Crystal & Space group & System & Method & Remark & Result \\
\hline
TaSe$_{2}$ & P6$_{3}$/mmc & - & DFT (LDA) & - & density of states at the Fermi energy 0.924 states/eV per atom \\
In$_{2}$Hf$_{2}$O$_{7}$ & C2/m & - & DFT-PBE & doubtful: it includes the strain energy of another functional's geometry & E$_{f}$ -2.49 eV atom⁻¹ \\
CsCl-type ScAg & - & (110) facet, 7.3 Å film & DFT (LDA) & - & computed VBM–CBM gap 0.00 eV \\
Al$_{2}$In$_{2}$GaP$_{5}$ & Pm & neutral vacancy on the indium sublattice (V$_{In}$) (site 4 of 4), 40-atom cell, from the pure elements & DFT-PBE & - & ΔE$_{f}$ 4.04 eV \\